DFT results

An In atom (bonded to 6 O; 3.81 Å from the defect) at an O vacancy holding one H (charge +1; as H on metal; the missing O was bonded to 2 In, 1 Ga and 1 Zn; nearest metals Zn at 2.0 Å, In at 2.1 Å, Ga at 2.3 Å, In at 2.5 Å and Zn at 3.2 Å) in In-Ga-Zn oxide (amorphous, 3:1:2 metal atomic ratio) was studied in r²SCAN (remark: such values missed their lab check, which had only other elements; a learned potential made the glass), where its ¹¹⁵In quadrupolar coupling constant C_Q equals -136 MHz and its electric field gradient asymmetry parameter equals 0.73.

Within LAK on r²SCAN geometries, an In atom (bonded to 6 O; 3.67 Å from the defect) at an O vacancy (charge 0; the missing O was bonded to 3 In and 1 Zn; nearest metals In at 1.7 Å, In at 2.1 Å, Zn at 2.4 Å, In at 2.7 Å and Zn at 3.1 Å) in In-Ga-Zn oxide (amorphous, 4:2:3 metal atomic ratio) (remark: such values missed their lab check, which had only other elements; a learned potential made the glass; it may ionize in a larger cell) is found to have a ¹¹⁵In quadrupolar coupling constant C_Q of 210 MHz.

Within LAK on r²SCAN geometries, an In atom (bonded to 5 O; 2.58 Å from the defect) at interstitial H (charge +1; as a hydroxyl; nearest metals Zn at 2.3 Å, In at 2.6 Å, In at 2.8 Å, In at 2.9 Å and Zn at 3.2 Å) in amorphous In-Zn oxide (In:Zn = 1:2) (remark: such values missed their lab check, which had only other elements; a learned potential made the glass) is found to have a ¹¹⁵In quadrupolar coupling constant C_Q of 200 MHz.

Within HSE06 on r²SCAN geometries, an In atom (bonded to 5 O at 2.09 to 2.22 Å) in amorphous In-Ga-Zn oxide (In:Ga:Zn = 5:1:3) (defect-free, quenched sample 3) (remark: such values missed their lab check, which had only other elements; a learned potential made the glass; the sign means little, as η is near 1) is found to have a ¹¹⁵In quadrupolar coupling constant C_Q of -161 MHz.

Within r²SCAN with semicore states, an In atom (bonded to 5 O at 2.11 to 2.29 Å) in amorphous In-Zn mixed oxide with a molar In-to-Zn ratio of 1:5 (non-defective cell, melt-quench realization 2) (remark: such values missed their lab check, which had only other elements; a learned potential made the glass) is found to have a ¹¹⁵In quadrupolar coupling constant C_Q of 186 MHz.

Within LAK on r²SCAN geometries, an In atom (bonded to 5 O; to 6 O without the defect; 3.68 Å from the defect) at interstitial H (charge -1; as H on metal; nearest metals Ga at 1.7 Å, In at 2.0 Å, Ga at 3.3 Å, In at 3.3 Å and In at 3.4 Å) in amorphous In-Ga mixed oxide with a molar In-to-Ga ratio of 1:1 (remark: such values missed their lab check, which had only other elements; a learned potential made the glass; usually not the lowest form at this charge) is found to have a ¹¹⁵In quadrupolar coupling constant C_Q of 249 MHz.

Within r²SCAN with semicore states, an In atom (bonded to 6 O at 2.10 to 2.33 Å) in amorphous InGaZnO4 (cooled at 270 K/ps) (defect-free, quenched sample 3) (remark: such values missed their lab check, which had only other elements; a learned potential made the glass; the sign means little, as η is near 1) is found to have a ¹¹⁵In quadrupolar coupling constant C_Q of 173 MHz.

Within r²SCAN, an In atom (bonded to 5 O; 2.42 Å from the defect) at an O vacancy (charge +2; the missing O was bonded to 3 In and 1 Ga; nearest metals In at 2.2 Å, Ga at 2.2 Å, In at 2.4 Å, In at 2.7 Å and Zn at 3.0 Å) in amorphous In-Ga-Zn oxide (In:Ga:Zn = 4:1:1) (remark: such values missed their lab check, which had only other elements; a learned potential made the glass; includes a lasting rearrangement of the glass) is found to have a ¹¹⁵In quadrupolar coupling constant C_Q of 310 MHz and an electric field gradient asymmetry parameter of 0.88.

Within HSE06 on r²SCAN geometries, an In atom (bonded to 4 O; 3.73 Å from the defect) at interstitial H (charge +1; as a hydroxyl; nearest metals Ga at 2.4 Å, In at 2.6 Å, In at 2.9 Å, Zn at 3.0 Å and Ga at 3.1 Å) in In-Ga-Zn oxide (amorphous, 2:3:1 metal atomic ratio) (remark: such values missed their lab check, which had only other elements; a learned potential made the glass; includes a lasting rearrangement of the glass) is found to have a ¹¹⁵In quadrupolar coupling constant C_Q of -186 MHz.

An In atom (neighbours O at 2.10, 2.14, 2.17, 2.19, 2.22 and 2.46 Å; nearest metal In at 3.15 Å; 2.83 Å from the defect) at interstitial H (charge +1; as a hydroxyl; nearest metals Ga at 2.5 Å, Ga at 2.6 Å, In at 2.7 Å, In at 2.8 Å and In at 2.9 Å) in amorphous In-Ga mixed oxide with a molar In-to-Ga ratio of 2:1 was studied in HSE06 on r²SCAN geometries (remark: such values missed their lab check, which had only other elements; a learned potential made the glass; the sign means little, as η is near 1), where its ¹¹⁵In quadrupolar coupling constant C_Q equals 213 MHz and its electric field gradient asymmetry parameter equals 0.97.

An In atom (bonded to 6 O; 3.70 Å from the defect) at interstitial H (charge -1; as H on metal; nearest metals In at 1.8 Å, In at 2.1 Å, In at 2.8 Å, In at 2.8 Å and In at 2.8 Å) in amorphous In-Ga-Zn oxide (In:Ga:Zn = 10:1:1) was studied in r²SCAN (remark: such values missed their lab check, which had only other elements; a learned potential made the glass; usually not the lowest form at this charge), where its ¹¹⁵In quadrupolar coupling constant C_Q equals 185 MHz and its electric field gradient asymmetry parameter equals 0.69.

An In atom (bonded to 5 O and 1 H; to 6 O without the defect; 1.85 Å from the defect) at an O vacancy holding two H (charge 0; as two H on metals; the missing O was bonded to 1 In and 3 Zn; nearest metals Zn at 1.9 Å, Zn at 1.9 Å, In at 2.1 Å, Zn at 2.2 Å and In at 3.6 Å) in amorphous In-Ga-Zn oxide (In:Ga:Zn = 5:1:6) was studied in LAK on r²SCAN geometries (remark: such values missed their lab check, which had only other elements; a learned potential made the glass), where its ¹¹⁵In quadrupolar coupling constant C_Q equals 107 MHz.

An In atom (bonded to 6 O; 3.24 Å from the defect) at an O vacancy holding one H (charge -1; as H on metal; the missing O was bonded to 3 In; nearest metals In at 1.8 Å, In at 1.9 Å, In at 2.1 Å, Ga at 3.5 Å and In at 3.7 Å) in In-Ga-Zn oxide (amorphous, 3:1:1 metal atomic ratio) was studied in LAK on r²SCAN geometries (remark: such values missed their lab check, which had only other elements; a learned potential made the glass; it may ionize in a larger cell; metals trap two of the electrons, and in HSE06 such forms are almost never as stable as charge +1), where its ¹¹⁵In quadrupolar coupling constant C_Q equals -164 MHz.

Within HSE06 on r²SCAN geometries, an In atom (bonded to 6 O; 3.98 Å from the defect) at an O vacancy holding two H (charge +2; as one H on metal and a hydroxyl; the missing O was bonded to 1 In and 3 Zn; nearest metals Zn at 2.0 Å, Zn at 2.0 Å, In at 2.1 Å, Zn at 2.4 Å and Zn at 3.6 Å) in amorphous In-Ga-Zn oxide (In:Ga:Zn = 1:1:2) (remark: such values missed their lab check, which had only other elements; a learned potential made the glass) is found to have a ¹¹⁵In quadrupolar coupling constant C_Q of -117 MHz.

An In atom (bonded to 6 O; 3.68 Å from the defect) at an O vacancy holding one H (charge +1; as H on metal; the missing O was bonded to 2 In and 2 Zn; nearest metals Zn at 1.8 Å, In at 2.2 Å, In at 2.4 Å, Zn at 2.6 Å and Zn at 3.0 Å) in amorphous In-Zn mixed oxide with a molar In-to-Zn ratio of 1:3 was studied in LAK on r²SCAN geometries (remark: such values missed their lab check, which had only other elements; a learned potential made the glass), where its ¹¹⁵In quadrupolar coupling constant C_Q equals 112 MHz.

An In atom (bonded to 6 O at 2.13 to 2.36 Å) in amorphous In-Zn mixed oxide with a molar In-to-Zn ratio of 2:1 (non-defective cell, melt-quench realization 2) was studied in r²SCAN with semicore states (remark: such values missed their lab check, which had only other elements; a learned potential made the glass), where its ¹¹⁵In quadrupolar coupling constant C_Q equals -225 MHz.

Within r²SCAN, an In atom (bonded to 6 O at 2.07 to 2.44 Å) in amorphous In-Ga-Zn oxide (In:Ga:Zn = 2:1:2) (defect-free, quenched sample 1) (remark: such values missed their lab check, which had only other elements; a learned potential made the glass) is found to have a ¹¹⁵In quadrupolar coupling constant C_Q of -235 MHz and an electric field gradient asymmetry parameter of 0.48.

An In atom (bonded to 6 O; 3.57 Å from the defect) at an O vacancy holding one H (charge +1; as H on metal; the missing O was bonded to 2 In and 1 Zn; nearest metals Zn at 1.8 Å, In at 2.0 Å, In at 2.3 Å, In at 3.3 Å and Zn at 3.5 Å) in amorphous In-Ga-Zn oxide (In:Ga:Zn = 2:1:3) was studied in r²SCAN (remark: such values missed their lab check, which had only other elements; a learned potential made the glass), where its ¹¹⁵In quadrupolar coupling constant C_Q equals 139 MHz and its electric field gradient asymmetry parameter equals 0.83.

Within LAK on r²SCAN geometries, an In atom (bonded to 5 O; 3.31 Å from the defect) at an O vacancy holding two H (charge +2; as one H on metal and a hydroxyl; the missing O was bonded to 2 In, 1 Ga and 1 Zn; nearest metals Ga at 1.7 Å, In at 2.2 Å, Zn at 2.6 Å, In at 2.7 Å and Ga at 3.7 Å) in In-Ga-Zn oxide (amorphous, 1:3:2 metal atomic ratio) (remark: such values missed their lab check, which had only other elements; a learned potential made the glass; the sign means little, as η is near 1) is found to have a ¹¹⁵In quadrupolar coupling constant C_Q of 201 MHz.

Within r²SCAN with semicore states, an In atom (bonded to 5 O at 2.05 to 2.23 Å) in amorphous In2O3 (defect-free, quenched sample 3) (remark: such values missed their lab check, which had only other elements; a learned potential made the glass) is found to have a ¹¹⁵In quadrupolar coupling constant C_Q of 130 MHz.

An In atom (neighbours O at 2.15, 2.17, 2.19 and 2.24 Å; H at 1.80 Å; nearest metal Zn at 2.96 Å; 1.8 Å from the defect) at interstitial H (charge -1; as H on metal; nearest metals In at 1.8 Å, Zn at 2.3 Å, Zn at 2.7 Å, Zn at 2.9 Å and Zn at 3.0 Å) in amorphous In-Zn mixed oxide with a molar In-to-Zn ratio of 1:1 was studied in r²SCAN (remark: such values missed their lab check, which had only other elements; a learned potential made the glass; usually not the lowest form at this charge; includes a lasting rearrangement of the glass), where its ¹¹⁵In quadrupolar coupling constant C_Q equals 226 MHz and its electric field gradient asymmetry parameter equals 0.62.

Within HSE06 on r²SCAN geometries, an In atom (bonded to 4 O; to 5 O without the defect; 2.70 Å from the defect) at an O vacancy (charge +2; the missing O was bonded to 2 In, 1 Ga and 1 Zn; nearest metals In at 2.1 Å, Zn at 2.4 Å, Ga at 2.4 Å, In at 2.7 Å and In at 3.5 Å) in In-Ga-Zn oxide (amorphous, 2:1:1 metal atomic ratio) (remark: such values missed their lab check, which had only other elements; a learned potential made the glass; the structure isn't a minimum in HSE06) is found to have a ¹¹⁵In quadrupolar coupling constant C_Q of 302 MHz.

An In atom (bonded to 6 O; 3.93 Å from the defect) at an O vacancy holding one H (charge +1; as H on metal; the missing O was bonded to 3 In; nearest metals In at 2.1 Å, In at 2.3 Å, In at 2.5 Å, In at 3.1 Å and In at 3.2 Å) in amorphous In-Zn mixed oxide with a molar In-to-Zn ratio of 5:1 was studied in HSE06 on r²SCAN geometries (remark: such values missed their lab check, which had only other elements; a learned potential made the glass), where its ¹¹⁵In quadrupolar coupling constant C_Q equals 100 MHz.

Within r²SCAN with semicore states, an In atom (bonded to 6 O at 2.13 to 2.38 Å) in amorphous In-Ga-Zn oxide (In:Ga:Zn = 3:2:1) (defect-free, quenched sample 2) (remark: such values missed their lab check, which had only other elements; a learned potential made the glass) is found to have a ¹¹⁵In quadrupolar coupling constant C_Q of 179 MHz.